Calculated properties

With r2SCAN+rVV10, we obtain for a Sc₂O₃ (100) [Ia3̄]/CsF (100) [Fm3̄m] stack an ideal work of separation of 1.25 J m⁻², a shortest interatomic distance across the interface of 2.07 Å and an interfacial dipole of 2.42 eV. Calculations on BiITe on PtSSe with r2SCAN+rVV10 with HSE06 band edges yield a barrier height for electrons going from PtSSe to BiITe of -0.760 eV. With r2SCAN+rVV10, we obtain for a CuS (0001) [P6₃/mmc]/TiSi (001) [Pnma] stack an ideal work of separation of 2.50 J m⁻² and a shortest interatomic distance across the interface of 2.26 Å. Calculations on a TiN (100) [Fm3̄m]/CaPtO₃ (010) [Cmcm] stack, lattice match 3 with r2SCAN+rVV10 (remark: this method failed a lab check: work of separation) yield an ideal work of separation of 1.63 J m⁻². Calculations on a vertical Bi₂Te₃/MoTe₂ heterostructure of monolayers with r2SCAN+rVV10 with HSE06 band edges (remark: unreliable, as it has next to no gap) yield a barrier height for electrons going from MoTe₂ to Bi₂Te₃ of -1.25 eV. With r2SCAN with hybrid band edges, we obtain for a film of a-Y₀.₇Ti₀.₃O₁.₆₅ on GaN (remark: a learned potential made the glass) a valence band offset (barrier for holes from GaN into Y₀.₇Ti₀.₃O₁.₆₅) of 1.06 eV. With r2SCAN+rVV10, we obtain for a TiGa₃ (001) [I4/mmm]/TiN (100) [Fm3̄m] stack an ideal work of separation of 1.93 J m⁻², a shortest interatomic distance across the interface of 2.14 Å and a contact potential difference Φ(TiGa₃) − Φ(TiN) of 1.48 eV. Calculations on a LiBr (110) [Fm3̄m]/CuGaS₂ (101) [I4̄2d] stack, lattice match 2 with r2SCAN+rVV10 yield an ideal work of separation of 0.401 J m⁻², a shortest interatomic distance across the interface of 2.41 Å and an interfacial dipole of -1.12 eV. Calculations on a Ta₂N (101̄0) [P3̄1m]/GeAsSe (001) [Pnna] stack with r2SCAN+rVV10 yield a shortest interatomic distance across the interface of 2.54 Å and an interfacial dipole of -0.708 eV. With r2SCAN+rVV10 with HSE06 band edges, we obtain for Pb₃O₄ (100) [Pbam]/SnO₂ (110) [P4₂/mnm] a barrier height for holes going from Pb₃O₄ to SnO₂ of 1.80 eV and a barrier height for electrons going from SnO₂ to Pb₃O₄ of 0.691 eV. Calculations on Im-3m Na(110) on R3c Ag3AsSe3(11-20) with r2SCAN+rVV10 (remark: this method failed a lab check: work of separation) yield an ideal work of separation of 0.952 J m⁻². With r2SCAN+rVV10, we obtain for a Ba₂ZnN₂ (110) [I4/mmm]/AlSb (110) [F4̄3m] stack an ideal work of separation of 0.973 J m⁻², a shortest interatomic distance across the interface of 1.86 Å and an interfacial dipole of -2.32 eV. Calculations on Te-doped Cu at 600 K with r²SCAN yield a ΔG_seg (bulk → GB) of -0.972 eV, a minimum segregation energy of -1.24 eV and a solute-induced volume change ΔV per solute atom of 13.4 Å^3. Calculations on BaSe (100) [Fm3̄m]/CsPbF₃ (100) [Pm3̄m] with r2SCAN+rVV10 with HSE06 band edges yield a barrier height for holes going from BaSe to CsPbF₃ of 0.687 eV and a barrier height for electrons going from CsPbF₃ to BaSe of 0.593 eV. With r²SCAN, we obtain for the Nb/Ga₂AsSb (110) interface an interfacial energy σ of 0.353 J m⁻². Calculations on the Bi₀.₅Y₀.₅ScO₃–KSb₀.₅Nb₀.₅O₃ heterointerface grown on K₀.₅Ag₀.₅NbO₃(001) with a dielectric-dependent hybrid + SOC yield a barrier height for holes going from Bi0.5Y0.5ScO3 to KSb0.5Nb0.5O3 of 1.21 eV, a theoretical band gap Eg of Bi0.5Y0.5ScO3 of 4.19 eV and a theoretical band gap Eg of KSb0.5Nb0.5O3 of 4.63 eV.